Relaxed structures from a DFT study of these cases:
- S on C's site with added H near the interface of SiO2 on 4H-SiC(11-20)
- S on C's site near the interface of SiO2 on 4H-SiC(11-20)

They can include metastable forms and reference structures, such as a clean host or a free molecule. Learned potentials proposed many of the starting structures, and made any amorphous part.

A periodic cell (C79H5O57SSi106, charge +1), relaxed in r2SCAN:
248
Lattice="10.6618 0 0 0 10.0772 0 0.455 0.5969 26.1351" pbc="T T T"
C 8.108 2.124 0.51
Si 2.816 0.168 0.606
C 2.833 2.087 0.575
C 4.564 7.088 0.642
Si 6.355 7.636 0.65
C 6.427 9.532 0.622
Si 8.129 0.226 0.707
Si 4.58 5.196 0.692
C 10.064 7.232 0.736
C 1.099 9.524 0.745
Si 1.03 2.646 0.76
Si 6.338 2.739 0.751
C 0.946 4.543 0.764
C 6.348 4.61 0.798
Si 9.934 5.365 0.764
Si 1.188 7.681 0.874
Si 9.033 2.744 2.118
Si 0.14 0.187 2.209
Si 5.462 0.164 2.155
C 5.474 2.052 2.245
Si 3.71 2.682 2.167
C 3.699 4.566 2.221
C 7.285 7.122 2.209
Si 3.734 7.726 2.231
Si 9.061 7.786 2.22
C 3.69 9.63 2.181
C 9.03 9.673 2.219
C 0.132 2.071 2.256
C 9.041 4.634 2.251
Si 1.927 5.177 2.268
Si 7.263 5.239 2.287
C 1.999 7.046 2.359
Si 2.818 0.183 3.728
Si 8.146 0.212 3.742
C 2.811 2.076 3.728
C 8.15 2.104 3.708
Si 6.396 7.749 3.747
C 6.375 9.632 3.716
Si 1.029 2.697 3.779
Si 6.368 2.699 3.763
C 1.034 4.578 3.804
C 6.366 4.588 3.797
Si 4.595 5.215 3.759
Si 9.928 5.229 3.784
C 4.63 7.115 3.759
C 9.933 7.13 3.77
Si 1.053 7.736 3.805
C 1.046 9.625 3.751
Si 0.155 0.186 5.289
Si 5.486 0.186 5.265
C 0.149 2.077 5.316
C 5.484 2.078 5.302
Si 3.706 2.701 5.272
Si 9.038 2.711 5.272
C 3.708 4.592 5.303
C 9.039 4.598 5.316
Si 1.933 5.221 5.318
Si 7.263 5.226 5.314
C 1.942 7.116 5.335
C 7.274 7.122 5.296
Si 3.719 7.743 5.285
Si 9.044 7.752 5.295
C 3.71 9.631 5.276
C 9.036 9.643 5.285
Si 2.824 0.189 6.811
Si 8.154 0.194 6.817
C 2.82 2.083 6.822
C 8.15 2.087 6.824
Si 1.042 2.706 6.845
Si 6.374 2.707 6.833
Si 4.602 5.225 6.833
Si 9.932 5.228 6.839
C 4.608 7.119 6.825
C 9.935 7.125 6.836
Si 1.049 7.748 6.848
Si 6.382 7.749 6.821
C 1.047 9.635 6.837
C 6.378 9.636 6.815
C 1.046 4.594 6.859
C 6.376 4.596 6.853
Si 5.493 0.193 8.349
Si 3.716 7.75 8.34
Si 0.159 0.193 8.371
C 0.155 2.086 8.397
C 5.488 2.088 8.381
Si 3.71 2.709 8.354
Si 9.041 2.711 8.364
C 3.715 4.598 8.382
C 9.044 4.598 8.378
Si 1.939 5.226 8.385
Si 7.27 5.23 8.375
C 1.943 7.123 8.39
C 7.269 7.126 8.37
Si 9.046 7.752 8.357
C 3.717 9.636 8.356
C 9.045 9.639 8.36
C 2.818 2.086 9.89
C 8.154 2.09 9.914
Si 1.043 2.709 9.937
Si 6.378 2.712 9.917
C 1.055 4.598 9.933
C 6.385 4.606 9.927
Si 4.608 5.222 9.914
Si 9.941 5.227 9.902
C 4.609 7.122 9.892
C 9.943 7.121 9.892
Si 1.042 7.752 9.908
Si 6.389 7.762 9.893
C 1.056 9.641 9.917
C 6.386 9.644 9.893
Si 2.823 10.28 9.882
Si 8.169 10.273 9.892
Si 3.631 7.817 11.293
Si 3.695 2.679 11.427
Si 9.051 2.714 11.444
C 9.058 4.6 11.443
Si 7.285 5.235 11.449
C 7.305 7.136 11.43
Si 9.088 7.761 11.415
C 9.078 9.645 11.422
C 3.713 9.656 11.43
Si 5.499 10.281 11.42
C 5.486 2.094 11.47
C 10.818 2.095 11.509
C 3.716 4.571 11.456
Si 1.943 5.217 11.47
C 1.929 7.12 11.47
Si 10.85 10.275 11.468
C 2.776 2.049 12.918
C 6.432 9.694 12.934
Si 8.195 10.274 12.947
C 8.151 2.081 12.984
Si 6.401 2.722 13.009
C 1.094 4.621 13.038
C 6.419 4.607 13.015
Si 4.603 4.987 13.032
Si 9.963 5.236 12.961
C 9.952 7.12 12.954
Si 1.046 7.757 13.028
Si 6.594 7.86 12.969
C 1.065 9.626 13.025
Si 2.839 10.248 13.027
Si 1.056 2.725 13.069
S 4.565 7.148 13.134
H 2.859 7.551 14.433
C 9.062 9.572 14.438
C 3.873 9.771 14.439
C 5.441 2.119 14.528
Si 3.612 2.547 14.465
Si 9.02 2.736 14.459
C 9.048 4.625 14.489
Si 7.303 5.327 14.518
C 7.334 7.201 14.525
Si 9.095 7.721 14.488
Si 10.777 10.209 14.541
Si 5.577 10.32 14.488
C 10.767 2.032 14.619
C 3.732 4.472 14.608
Si 1.992 5.278 14.597
C 1.86 7.16 14.647
H 8.567 9.956 15.338
H 2.928 2.1 15.688
O 0.973 4.938 15.818
O 9.83 6.931 15.784
Si 3.87 8.749 15.791
O 6.354 9.595 15.779
O 5.58 2.743 15.851
O 6.387 5.127 15.86
Si 10.049 5.282 15.927
O 0.576 9.437 15.91
O 8.478 2.334 15.97
O 0.363 2.392 16.04
Si 4.996 4.295 16.014
Si 6.52 7.953 16.031
O 4.922 7.568 16.12
Si 1.335 8.043 16.271
O 2.735 8.711 16.864
Si 9.701 2.78 16.978
O 9.603 4.413 17.227
O 4.317 4.582 17.431
O 7.253 7.607 17.422
O 0.97 7.191 17.608
O 9.689 2.054 18.384
Si 4.446 4.261 19.013
Si 7.103 8.137 18.973
O 5.591 8.737 18.997
Si 1.387 7.633 19.131
O 8.374 9.127 19.163
O 3.936 2.772 19.288
O 2.97 7.939 19.307
O 6.007 4.362 19.4
O 0.423 8.901 19.423
O 3.667 10.358 19.536
O 3.565 5.308 19.846
Si 4.185 8.874 19.807
Si 9.297 2.166 19.954
O 7.736 2.507 20.098
Si 9.683 9.3 20.123
Si 3.26 1.656 20.22
O 1.162 6.396 20.151
O 7.232 7.079 20.173
O 1.665 1.896 20.268
O 9.66 0.75 20.606
Si 6.813 3.704 20.646
O 10.182 3.246 20.757
Si 2.382 5.628 20.91
O 7.706 4.844 21.337
Si 0.98 2.886 21.351
O 4.472 8.574 21.366
O 1.812 4.256 21.506
O 9.618 8.418 21.451
Si 7.168 6.331 21.613
O 5.759 3.206 21.736
O 3.711 1.674 21.769
O 5.638 6.345 22.144
O 3.009 6.506 22.117
Si 4.378 7.327 22.396
Si 4.962 2.158 22.651
O 0.98 2.199 22.828
O 8.084 6.948 22.793
Si 8.932 8.319 22.895
O 5.88 0.894 22.99
O 7.931 9.532 23.205
Si 7.162 0.663 23.941
O 8.059 2.019 23.917
O 4.432 7.904 23.898
O 4.5 2.872 24.011
O 10.042 3.752 24.037
O 10.12 8.255 23.994
Si 0.848 3.092 24.172
O 2.207 3.993 24.341
O 7.597 4.56 24.425
Si 8.64 3.296 24.73
Si 3.635 3.66 25.106
Si 3.974 8.361 25.367
Si 10.312 8.988 25.411
O 6.462 10.505 25.407
O 4.325 5.089 25.509
Si 7.783 5.801 25.486
O 7.467 7.428 25.459
O 0.984 9.957 25.517
O 3.878 9.999 25.466
O 9.163 10.127 25.525
O 0.748 2.443 25.657
H 6.015 2.903 25.725
O 9.393 5.659 25.661
O 2.488 7.747 25.693
H 1.927 5.532 26.026

A periodic cell (C79H5O57SSi106, charge +2, net moment 1 μB), relaxed in r2SCAN:
248
Lattice="10.6618 0 0 0 10.0772 0 0.455 0.5969 26.1351" pbc="T T T"
C 8.108 2.129 0.506
Si 2.815 0.175 0.601
C 2.832 2.093 0.572
C 4.564 7.094 0.639
Si 6.355 7.641 0.644
C 6.427 9.538 0.616
Si 8.128 0.232 0.7
Si 6.338 2.744 0.746
Si 4.58 5.202 0.686
C 10.063 7.238 0.731
C 1.098 9.53 0.741
Si 1.03 2.653 0.757
C 0.946 4.548 0.76
C 6.347 4.615 0.793
Si 9.934 5.37 0.757
Si 1.188 7.686 0.868
Si 5.461 0.17 2.147
Si 9.033 2.749 2.11
Si 0.139 0.193 2.202
C 5.474 2.058 2.242
Si 3.711 2.688 2.161
C 3.699 4.571 2.219
C 9.04 4.639 2.247
C 7.285 7.127 2.206
Si 3.733 7.732 2.224
Si 9.06 7.791 2.213
C 3.689 9.635 2.178
C 9.029 9.678 2.215
C 0.132 2.076 2.255
Si 1.926 5.183 2.262
Si 7.262 5.244 2.28
C 1.999 7.052 2.355
Si 2.817 0.189 3.72
Si 8.144 0.217 3.734
C 2.81 2.081 3.725
C 8.149 2.11 3.705
Si 6.396 7.754 3.739
C 1.045 9.63 3.748
C 6.375 9.637 3.713
Si 1.029 2.702 3.773
Si 6.368 2.704 3.756
C 1.033 4.583 3.802
C 6.365 4.593 3.795
Si 4.595 5.22 3.752
Si 9.927 5.234 3.777
C 4.629 7.12 3.756
C 9.932 7.135 3.767
Si 1.052 7.741 3.798
Si 0.153 0.192 5.28
Si 5.485 0.191 5.256
C 0.148 2.082 5.315
C 5.483 2.083 5.301
Si 3.705 2.707 5.264
Si 9.037 2.717 5.264
C 3.707 4.596 5.301
C 9.038 4.602 5.314
Si 1.933 5.226 5.311
Si 7.263 5.231 5.306
C 1.942 7.121 5.333
C 7.273 7.127 5.294
Si 3.717 7.747 5.275
Si 9.043 7.757 5.287
C 3.71 9.635 5.272
C 9.035 9.648 5.282
Si 2.821 0.194 6.799
Si 8.152 0.199 6.808
C 2.819 2.088 6.82
C 8.15 2.091 6.823
Si 1.041 2.711 6.837
Si 6.374 2.712 6.825
Si 4.602 5.229 6.824
Si 9.931 5.233 6.832
C 4.608 7.123 6.821
C 9.934 7.129 6.835
Si 1.047 7.753 6.839
Si 6.381 7.754 6.813
C 1.046 9.64 6.834
C 6.377 9.64 6.813
C 1.045 4.599 6.859
C 6.375 4.6 6.852
Si 5.492 0.198 8.339
Si 3.71 2.715 8.344
Si 3.714 7.753 8.325
Si 9.044 7.757 8.349
Si 0.155 0.199 8.359
C 0.153 2.091 8.396
C 5.487 2.091 8.381
Si 9.039 2.716 8.356
C 3.714 4.602 8.382
C 9.044 4.603 8.379
Si 1.937 5.23 8.378
Si 7.27 5.234 8.367
C 1.942 7.128 8.39
C 7.269 7.129 8.369
C 3.716 9.64 8.351
C 9.043 9.643 8.359
C 2.816 2.092 9.888
C 8.153 2.094 9.915
Si 1.039 2.717 9.928
Si 6.379 2.715 9.909
C 1.053 4.604 9.936
C 6.384 4.608 9.929
Si 4.609 5.222 9.905
Si 9.938 5.231 9.896
C 4.611 7.123 9.885
C 9.942 7.125 9.893
Si 1.038 7.757 9.897
Si 6.391 7.764 9.885
C 1.05 9.647 9.916
C 6.385 9.646 9.894
Si 2.815 10.29 9.858
Si 8.167 10.278 9.882
Si 3.623 7.82 11.26
Si 3.696 2.683 11.416
Si 9.046 2.72 11.44
C 9.058 4.605 11.448
Si 7.284 5.232 11.446
C 7.309 7.134 11.432
Si 9.092 7.763 11.411
C 9.069 9.647 11.423
C 3.713 9.657 11.411
Si 5.5 10.286 11.409
C 5.483 2.095 11.474
C 10.814 2.101 11.511
C 3.715 4.578 11.463
Si 1.94 5.221 11.467
C 1.929 7.126 11.474
Si 10.838 10.283 11.454
C 2.777 2.047 12.92
C 6.424 9.689 12.939
Si 8.196 10.282 12.945
C 8.145 2.086 12.99
Si 6.394 2.714 13.009
C 1.099 4.63 13.046
C 6.41 4.603 13.024
Si 4.597 4.975 13.04
Si 9.962 5.24 12.963
C 9.958 7.126 12.964
Si 1.044 7.767 13.019
Si 6.618 7.856 12.968
C 1.054 9.633 13.023
Si 2.809 10.257 12.955
Si 1.046 2.731 13.067
S 4.579 7.163 13.106
H 2.892 7.504 14.334
C 9.05 9.576 14.44
C 3.898 9.699 14.366
Si 3.604 2.555 14.463
Si 9.017 2.745 14.463
C 9.053 4.633 14.493
Si 7.307 5.317 14.522
C 7.337 7.191 14.53
Si 9.096 7.725 14.495
Si 10.759 10.227 14.537
Si 5.621 10.31 14.509
C 10.764 2.044 14.618
C 5.427 2.1 14.551
C 3.728 4.465 14.626
Si 1.99 5.273 14.609
C 1.892 7.182 14.672
H 8.563 9.961 15.344
H 2.943 2.006 15.667
Si 3.772 8.511 15.668
O 0.976 4.962 15.831
O 9.852 6.948 15.788
O 6.316 9.548 15.802
O 5.566 2.727 15.86
O 6.398 5.1 15.864
Si 10.046 5.291 15.938
O 0.557 9.463 15.912
O 8.478 2.339 15.971
O 0.362 2.411 16.033
Si 5 4.287 16.038
O 4.905 7.455 16.044
Si 6.504 7.908 16.04
Si 1.317 8.087 16.297
O 2.75 8.796 16.809
Si 9.699 2.786 16.987
O 9.599 4.42 17.23
O 4.312 4.584 17.44
O 7.214 7.557 17.43
O 1.002 7.215 17.612
O 9.695 2.052 18.383
Si 4.441 4.264 19.032
Si 7.099 8.124 18.983
O 5.599 8.75 18.987
O 8.391 9.091 19.128
Si 1.404 7.65 19.152
O 3.928 2.774 19.288
O 2.988 7.953 19.265
O 6.005 4.37 19.398
O 0.43 8.912 19.422
O 3.669 10.364 19.541
Si 4.196 8.883 19.804
O 3.558 5.315 19.851
Si 9.289 2.162 19.956
O 7.729 2.513 20.077
Si 9.678 9.29 20.118
Si 3.255 1.659 20.229
O 1.172 6.412 20.159
O 7.219 7.079 20.188
O 1.66 1.895 20.268
O 9.634 0.738 20.595
Si 6.811 3.706 20.645
O 10.175 3.237 20.76
Si 2.38 5.628 20.925
O 7.707 4.841 21.337
Si 0.973 2.881 21.356
O 9.61 8.404 21.441
O 4.475 8.56 21.355
O 1.8 4.256 21.504
Si 7.166 6.325 21.629
O 5.751 3.204 21.725
O 3.705 1.679 21.775
O 3.009 6.506 22.127
O 5.636 6.335 22.156
Si 4.38 7.324 22.402
Si 4.962 2.16 22.653
O 0.977 2.195 22.83
O 8.085 6.947 22.801
Si 8.933 8.319 22.893
O 5.881 0.895 22.983
O 7.934 9.536 23.194
Si 7.165 0.665 23.935
O 8.059 2.023 23.91
O 4.435 7.915 23.896
O 4.506 2.878 24.011
O 10.042 3.756 24.032
O 10.125 8.263 23.985
Si 0.847 3.093 24.172
O 2.207 3.992 24.336
O 7.595 4.564 24.421
Si 8.639 3.3 24.723
Si 3.635 3.665 25.102
Si 3.975 8.369 25.364
Si 10.314 8.994 25.405
O 6.463 10.507 25.401
O 4.322 5.096 25.506
Si 7.783 5.806 25.48
O 7.467 7.434 25.456
O 0.985 9.963 25.514
O 3.88 10.006 25.463
O 9.163 10.131 25.52
O 0.745 2.448 25.658
H 6.013 2.904 25.723
O 9.392 5.662 25.657
O 2.489 7.753 25.69
H 1.927 5.537 26.022

A periodic cell (C79H5O57SSi106, charge +2, net moment 1 μB), relaxed in r2SCAN:
248
Lattice="10.6618 0 0 0 10.0772 0 0.455 0.5969 26.1351" pbc="T T T"
C 8.106 2.129 0.508
Si 2.81 0.177 0.603
C 2.83 2.097 0.571
C 4.558 7.097 0.642
C 6.423 9.538 0.622
Si 8.124 0.232 0.704
Si 6.334 2.745 0.748
Si 4.577 5.206 0.691
C 10.056 7.24 0.733
Si 6.349 7.643 0.652
C 1.092 9.533 0.744
Si 1.027 2.656 0.758
C 0.942 4.551 0.762
C 6.344 4.617 0.795
Si 9.929 5.372 0.759
Si 1.179 7.69 0.875
Si 9.029 2.751 2.113
Si 0.134 0.196 2.206
Si 5.456 0.172 2.152
C 5.47 2.06 2.244
Si 3.707 2.691 2.162
C 3.694 4.574 2.221
C 9.035 4.642 2.249
C 7.278 7.129 2.214
Si 3.727 7.735 2.228
Si 9.054 7.793 2.217
C 3.683 9.638 2.18
C 9.024 9.68 2.219
C 0.128 2.079 2.255
Si 1.922 5.186 2.265
Si 7.258 5.246 2.284
C 1.992 7.055 2.36
Si 2.811 0.192 3.723
Si 8.139 0.22 3.739
C 2.805 2.084 3.726
C 8.145 2.112 3.707
Si 6.389 7.756 3.746
C 6.369 9.64 3.718
Si 1.024 2.706 3.774
Si 6.363 2.707 3.758
C 1.028 4.586 3.803
C 6.36 4.596 3.798
Si 4.589 5.223 3.755
Si 9.921 5.237 3.78
C 4.622 7.123 3.76
C 9.926 7.138 3.772
Si 1.045 7.744 3.803
C 1.039 9.633 3.751
Si 0.147 0.195 5.284
Si 5.478 0.194 5.263
C 0.142 2.085 5.315
C 5.477 2.086 5.301
Si 3.699 2.71 5.265
Si 9.032 2.72 5.266
C 3.701 4.599 5.303
C 9.032 4.606 5.317
Si 1.926 5.23 5.314
Si 7.257 5.235 5.309
C 1.935 7.125 5.337
C 7.266 7.13 5.302
Si 3.711 7.751 5.28
Si 9.036 7.761 5.293
C 3.704 9.639 5.275
C 9.028 9.651 5.289
Si 2.815 0.198 6.802
Si 8.146 0.202 6.816
C 2.812 2.091 6.821
C 8.143 2.095 6.825
Si 1.034 2.715 6.838
Si 6.368 2.715 6.824
Si 4.595 5.233 6.827
Si 9.925 5.238 6.835
C 4.601 7.127 6.827
C 9.926 7.134 6.843
Si 1.04 7.757 6.845
Si 6.374 7.757 6.821
C 1.038 9.644 6.837
C 6.37 9.643 6.822
C 1.038 4.603 6.86
C 6.368 4.604 6.854
Si 5.483 0.201 8.349
Si 3.702 2.718 8.345
Si 3.706 7.757 8.332
Si 0.148 0.203 8.363
C 0.146 2.095 8.396
C 5.479 2.095 8.377
Si 9.034 2.719 8.358
C 3.707 4.606 8.383
C 9.037 4.607 8.382
Si 1.93 5.236 8.38
Si 7.264 5.239 8.368
C 1.933 7.133 8.395
C 7.261 7.133 8.38
Si 9.037 7.761 8.361
C 3.708 9.644 8.354
C 9.034 9.648 8.37
C 2.807 2.096 9.887
C 8.146 2.097 9.917
Si 1.031 2.722 9.927
Si 6.372 2.716 9.898
C 1.047 4.609 9.937
C 6.376 4.612 9.928
Si 4.6 5.229 9.905
Si 9.933 5.237 9.899
C 4.603 7.127 9.892
C 9.931 7.131 9.908
Si 1.03 7.763 9.906
Si 6.382 7.768 9.899
C 6.377 9.648 9.911
C 1.04 9.652 9.917
Si 2.808 10.291 9.861
Si 8.157 10.28 9.898
Si 3.615 7.823 11.273
Si 3.686 2.685 11.413
Si 9.041 2.721 11.44
Si 7.283 5.251 11.431
Si 9.082 7.768 11.436
C 3.703 9.66 11.412
C 9.055 9.651 11.442
Si 5.491 10.28 11.431
C 5.473 2.091 11.452
C 10.806 2.109 11.506
C 3.708 4.581 11.461
C 9.05 4.611 11.452
Si 1.931 5.232 11.467
C 1.918 7.133 11.477
C 7.294 7.15 11.456
Si 10.823 10.287 11.455
C 2.764 2.051 12.916
C 8.137 2.081 12.991
Si 6.389 2.717 12.955
C 1.096 4.64 13.048
C 6.398 4.596 13.003
Si 4.585 5.007 13.028
Si 9.97 5.247 12.96
C 9.945 7.129 12.992
Si 1.041 7.774 13.041
Si 6.589 7.859 13.007
C 1.022 9.641 13.003
C 6.428 9.697 13.005
Si 2.782 10.243 12.961
Si 8.202 10.272 12.983
Si 1.039 2.741 13.06
S 4.559 7.18 13.133
C 3.858 9.689 14.322
Si 3.586 2.594 14.44
Si 7.374 5.277 14.404
H 2.907 7.573 14.397
Si 5.522 0.35 14.483
C 5.416 2.199 14.481
Si 9.025 2.716 14.461
C 9.071 4.596 14.495
C 7.347 7.14 14.528
Si 9.098 7.716 14.549
C 9.059 9.569 14.505
C 10.772 2.039 14.605
C 3.706 4.505 14.617
Si 1.972 5.343 14.608
C 1.91 7.219 14.638
Si 10.788 10.223 14.55
H 8.55 9.942 15.406
H 2.998 2.051 15.687
O 5.731 2.905 15.719
O 0.975 4.98 15.833
O 6.365 5.285 15.878
O 9.755 6.907 15.851
Si 4.315 8.912 15.932
O 0.735 9.522 15.89
O 8.496 2.313 15.973
O 0.379 2.42 16.016
Si 4.942 4.324 16.005
Si 10.049 5.288 15.955
O 5.727 9.796 16.021
Si 6.463 7.009 16.146
O 4.897 7.383 16.081
Si 1.627 8.208 16.244
O 3.005 8.94 16.822
Si 9.721 2.765 16.98
O 9.599 4.395 17.234
O 4.351 4.588 17.445
O 7.191 7.222 17.54
O 1.192 7.313 17.518
O 9.726 2.017 18.367
O 5.61 8.662 18.937
Si 4.472 4.26 19.045
Si 7.087 7.995 19.005
Si 1.44 7.656 19.099
O 8.391 8.949 19.067
O 3.921 2.787 19.293
O 3 7.995 19.321
O 6.039 4.357 19.393
O 0.409 8.861 19.4
O 3.808 10.377 19.58
O 3.614 5.339 19.846
Si 4.253 8.866 19.822
Si 9.3 2.11 19.934
O 7.75 2.504 20.052
O 1.197 6.375 20.057
Si 9.651 9.209 20.085
Si 3.29 1.648 20.243
O 1.687 1.833 20.271
O 7.168 7.057 20.289
O 9.576 0.662 20.546
Si 6.84 3.685 20.646
O 10.193 3.167 20.752
Si 2.389 5.624 20.879
Si 1.001 2.848 21.34
O 1.819 4.236 21.436
O 7.719 4.811 21.374
O 9.573 8.35 21.428
O 4.569 8.508 21.358
O 5.765 3.175 21.705
Si 7.15 6.277 21.712
O 3.701 1.697 21.798
O 2.99 6.513 22.092
O 5.621 6.259 22.247
Si 4.38 7.289 22.415
Si 4.972 2.161 22.664
O 0.998 2.197 22.828
O 8.081 6.922 22.861
Si 8.925 8.303 22.898
O 5.878 0.888 22.995
O 7.929 9.525 23.192
Si 7.166 0.655 23.941
O 8.057 2.017 23.913
O 4.403 7.909 23.896
O 4.525 2.901 24.013
O 10.04 3.747 24.024
O 10.129 8.273 23.978
Si 0.85 3.095 24.168
O 2.211 3.997 24.327
O 7.594 4.559 24.426
Si 8.639 3.295 24.725
Si 3.636 3.672 25.102
Si 3.963 8.369 25.369
Si 10.309 8.996 25.405
O 6.459 10.501 25.406
O 4.316 5.104 25.509
Si 7.781 5.806 25.482
O 7.466 7.435 25.467
O 0.977 9.969 25.517
O 3.872 10.007 25.464
O 9.154 10.13 25.52
O 0.746 2.454 25.654
H 6.01 2.902 25.726
O 9.392 5.66 25.655
O 2.479 7.755 25.697
H 1.924 5.541 26.024

A periodic cell (C79H5O57SSi106, charge +3), relaxed in r2SCAN:
248
Lattice="10.6618 0 0 0 10.0772 0 0.455 0.5969 26.1351" pbc="T T T"
C 8.101 2.135 0.5
Si 2.814 0.196 0.59
C 2.827 2.108 0.563
C 4.552 7.103 0.633
Si 6.345 7.643 0.643
C 6.422 9.542 0.608
Si 8.124 0.242 0.697
Si 1.022 2.66 0.741
Si 6.329 2.75 0.734
Si 4.572 5.211 0.677
C 10.049 7.242 0.73
C 1.085 9.545 0.726
C 0.938 4.556 0.754
C 6.34 4.622 0.783
Si 9.92 5.37 0.75
Si 1.169 7.675 0.873
Si 5.456 0.179 2.144
Si 9.02 2.751 2.102
Si 0.125 0.196 2.219
C 0.127 2.079 2.245
C 5.467 2.066 2.236
Si 3.701 2.697 2.154
C 3.692 4.582 2.213
C 9.034 4.643 2.242
C 7.275 7.131 2.207
Si 3.728 7.739 2.219
Si 9.046 7.793 2.219
C 3.678 9.642 2.172
C 9.021 9.681 2.214
Si 1.914 5.186 2.258
Si 7.249 5.246 2.274
C 1.991 7.063 2.358
Si 2.813 0.197 3.721
Si 8.136 0.224 3.741
C 2.805 2.088 3.72
C 8.144 2.114 3.7
Si 6.386 7.757 3.743
C 1.038 9.635 3.746
C 6.365 9.641 3.708
Si 1.022 2.708 3.769
Si 6.358 2.71 3.752
C 1.026 4.59 3.797
C 6.359 4.598 3.79
Si 4.585 5.227 3.751
Si 9.916 5.237 3.778
C 4.618 7.125 3.754
C 9.923 7.139 3.767
Si 1.042 7.745 3.807
Si 0.145 0.199 5.289
Si 5.478 0.197 5.262
C 0.141 2.087 5.309
C 5.477 2.087 5.295
Si 3.698 2.713 5.263
Si 9.029 2.723 5.263
C 3.7 4.602 5.298
C 9.03 4.608 5.312
Si 1.925 5.231 5.313
Si 7.253 5.236 5.307
C 1.933 7.126 5.334
C 7.263 7.132 5.296
Si 3.709 7.753 5.279
Si 9.034 7.761 5.294
C 3.703 9.641 5.271
C 9.027 9.651 5.282
Si 2.814 0.201 6.802
Si 8.145 0.204 6.818
C 2.812 2.093 6.815
C 8.144 2.095 6.82
Si 1.034 2.718 6.837
Si 6.367 2.718 6.822
C 6.368 4.606 6.849
Si 4.594 5.235 6.826
Si 9.924 5.239 6.835
C 4.599 7.129 6.823
C 9.925 7.135 6.839
Si 1.039 7.758 6.846
Si 6.373 7.758 6.821
C 1.037 9.646 6.833
C 6.369 9.645 6.816
C 1.037 4.605 6.856
Si 5.484 0.203 8.348
Si 3.702 2.721 8.343
Si 3.704 7.758 8.332
Si 0.147 0.205 8.364
C 0.146 2.097 8.391
C 5.479 2.096 8.372
Si 9.034 2.721 8.357
C 3.706 4.608 8.38
C 9.036 4.609 8.378
Si 1.929 5.237 8.38
Si 7.263 5.24 8.367
C 1.932 7.134 8.392
C 7.26 7.135 8.376
Si 9.036 7.762 8.361
C 3.708 9.645 8.351
C 9.035 9.649 8.365
C 2.807 2.099 9.884
C 8.146 2.098 9.912
Si 1.03 2.724 9.926
Si 6.373 2.718 9.896
C 1.046 4.61 9.933
C 6.376 4.613 9.924
Si 4.6 5.23 9.905
Si 9.931 5.238 9.899
C 4.602 7.128 9.889
C 9.929 7.132 9.905
Si 1.028 7.764 9.906
Si 6.381 7.769 9.899
C 6.378 9.649 9.905
C 1.039 9.654 9.913
Si 2.805 10.296 9.859
Si 8.158 10.282 9.897
Si 3.612 7.824 11.271
C 5.473 2.092 11.448
Si 3.686 2.686 11.412
Si 9.041 2.724 11.439
C 9.049 4.612 11.449
Si 7.282 5.251 11.43
Si 9.082 7.768 11.437
C 3.707 9.661 11.404
C 9.055 9.652 11.439
Si 5.494 10.282 11.427
C 10.806 2.109 11.503
C 3.708 4.586 11.461
Si 1.929 5.233 11.467
C 1.916 7.134 11.474
C 7.292 7.15 11.453
Si 10.824 10.289 11.455
C 2.765 2.05 12.915
C 8.137 2.084 12.988
Si 6.388 2.719 12.953
C 1.096 4.639 13.046
C 6.395 4.599 13.002
Si 4.581 5.008 13.032
Si 9.969 5.247 12.961
C 9.943 7.13 12.99
Si 1.038 7.773 13.04
Si 6.592 7.859 13.008
C 1.022 9.64 13.001
C 6.43 9.698 12.994
Si 2.78 10.24 12.961
Si 8.205 10.276 12.983
Si 1.036 2.74 13.061
S 4.556 7.197 13.134
C 3.876 9.662 14.294
Si 3.581 2.592 14.442
Si 7.375 5.277 14.405
H 2.904 7.572 14.396
Si 5.525 0.346 14.478
C 5.411 2.199 14.479
Si 9.024 2.718 14.461
C 9.071 4.597 14.494
C 7.346 7.139 14.529
C 9.056 9.57 14.503
C 10.771 2.04 14.604
C 3.704 4.503 14.618
Si 1.97 5.341 14.609
C 1.908 7.218 14.634
Si 9.097 7.716 14.551
Si 10.785 10.224 14.551
H 8.55 9.944 15.405
H 2.992 2.043 15.687
O 5.726 2.899 15.715
O 0.974 4.979 15.833
O 6.366 5.279 15.875
O 9.756 6.908 15.85
Si 4.322 8.903 15.926
O 0.729 9.52 15.888
O 8.493 2.313 15.969
O 0.376 2.421 16.013
Si 4.941 4.322 16.008
Si 10.048 5.288 15.958
O 5.729 9.793 16.014
O 4.897 7.375 16.083
Si 6.465 7.001 16.151
Si 1.623 8.208 16.24
O 3.004 8.952 16.801
Si 9.717 2.764 16.98
O 9.595 4.394 17.233
O 4.35 4.588 17.445
O 7.193 7.215 17.543
O 1.199 7.313 17.513
O 9.722 2.013 18.365
O 5.618 8.668 18.932
Si 4.473 4.259 19.045
Si 7.093 7.996 19.003
Si 1.448 7.656 19.094
O 8.401 8.945 19.06
O 3.928 2.783 19.288
O 3.011 7.987 19.304
O 6.041 4.361 19.392
O 0.421 8.864 19.397
O 3.8 10.373 19.57
Si 4.257 8.865 19.812
Si 9.296 2.107 19.932
O 3.614 5.333 19.85
O 7.746 2.499 20.053
O 1.2 6.378 20.055
Si 9.66 9.209 20.076
Si 3.288 1.646 20.232
O 1.685 1.84 20.259
O 7.17 7.064 20.293
O 9.577 0.66 20.546
Si 6.84 3.686 20.642
O 10.187 3.166 20.749
Si 2.387 5.624 20.878
Si 0.998 2.851 21.328
O 4.57 8.508 21.35
O 1.812 4.239 21.442
O 7.719 4.811 21.375
O 9.58 8.348 21.421
O 5.765 3.178 21.704
Si 7.152 6.277 21.71
O 3.696 1.694 21.79
O 2.991 6.512 22.092
O 5.626 6.264 22.254
Si 4.38 7.29 22.404
Si 4.966 2.161 22.65
O 0.995 2.197 22.819
O 8.086 6.919 22.864
Si 8.929 8.3 22.884
O 5.871 0.886 22.988
O 7.936 9.523 23.194
Si 7.162 0.655 23.922
O 8.054 2.014 23.91
O 4.397 7.915 23.889
O 4.519 2.894 24.007
O 10.037 3.755 24.02
O 10.134 8.273 23.973
Si 0.847 3.1 24.15
O 2.204 4.006 24.324
O 7.587 4.559 24.419
Si 8.635 3.298 24.707
Si 3.633 3.68 25.084
Si 3.96 8.376 25.355
Si 10.294 8.982 25.4
O 6.463 10.494 25.396
O 4.311 5.111 25.499
Si 7.777 5.812 25.464
O 7.466 7.443 25.462
O 0.975 9.975 25.538
O 3.863 10.015 25.457
O 9.172 10.143 25.521
O 0.746 2.453 25.64
O 9.387 5.669 25.645
H 6.005 2.898 25.716
O 2.469 7.77 25.691
H 1.918 5.544 26.014
